First-principles data

crystal & system & method & remark & result \\
\hline
polar orthorhombic (Pca21) ZrO2 with Y on 6.25% of the cation sites and compensating vacancies on 1.56% of the O sites & clamped to the polar phase's (111) plane at -3% biaxial strain, in its own lowest orientation, one quasi-random Zr30Y2O63 cell & r²SCAN+rVV10 & not checked against measurements & total energy relative to the ferroelectric orthorhombic (Pca2_1) film -1.1 meV per formula unit \\
SiO2 on Si(001) under 1.5% biaxial tension & Si atom (bonded to 4 O at 1.60 to 1.63 Å; 5.2 Å into the amorphous SiO2 from the interface) in a stack & HSE06 hybrid DFT & one small model of the interface & IAO partial charge on Si in the ground state 1.86 e \\